r²SCAN+rVV10 predicts that RbSrNbSe$_4$ (space group P2$_1$/m) has an enthalpy of formation of -1.5 eV atom⁻¹. r²SCAN gives Li2SrYF8 (space group I-4) an enthalpy of formation of -3.5 eV atom⁻¹. r²SCAN predicts that HfRh$_2$Ag (space group P4/mmm) has an enthalpy of formation of -0.6 eV atom⁻¹. r²SCAN predicts that Sc2Zn2In (space group Cmmm) has an enthalpy of formation of -0.5 eV atom⁻¹. r²SCAN predicts that La$_2$Rh$_3$In$_5$ (space group Cmc2$_1$) has an enthalpy of formation of -0.7 eV atom⁻¹. r²SCAN gives Na2S2O6·2H2O (space group Pnma) an enthalpy of formation of -1.5 eV atom⁻¹. In the lab, Na2S2O6·2H2O (Pnma) shows a formation enthalpy of -542.5 kcal/mol for Na2S2O6(H2O)2, or -1.47 eV/atom (298 K). r²SCAN predicts that MgRhGa (space group P$\bar{6}$m2) has an enthalpy of formation of -0.5 eV atom⁻¹. r²SCAN+rVV10 gives Ca$_4$AsSe$_2$I (space group P2/m) an enthalpy of formation of -1.9 eV atom⁻¹.